Computed values

## otherwise clean InP(001)-2×4 with mixed dimers, reaction CH3* → CH3(g) (desorption of a radical) at a surface In atom, a neighbouring P bears nothing, 2.77 nm² cell
RPBE//r²SCAN+rVV10 results
remark: not checked against measurements
E_desorption: 1.14 eV

## otherwise clean AlAs(110) surface, reaction Ga(CH3)2* → GaCH3* + CH3(g) (desorption of a radical) at a surface As atom, 1.36 nm² cell
rev-vdW-DF2//r²SCAN+rVV10 results
remark: not checked against measurements; includes a rearrangement of the surface
E_desorption: 2.68 eV

## H-covered (0001̄) surface of 4H-SiC, reaction H* → H(g) (desorption of a radical) at a surface C atom, 0.98 nm² cell
rev-vdW-DF2//r²SCAN+rVV10 results
remark: not checked against measurements
E_desorption: 4.52 eV

## GaAs (001) (beta2(2x4) reconstruction, otherwise clean), reaction In(CH3)2* → InCH3* + CH3(g) (desorption of a radical) at a surface As atom at the trench's edge, 2.55 nm² cell
r²SCAN+rVV10 results
remark: not checked against measurements; the surface rearranged as it relaxed
E_desorption: 2.52 eV